First-principles data

Fe5Hf4Sc (space group No. 123); r2SCAN; cell volume per atom 15 Å³ per atom
Zr2As3Se (space group P4mm); r2SCAN; cell volume per atom 20 Å³ per atom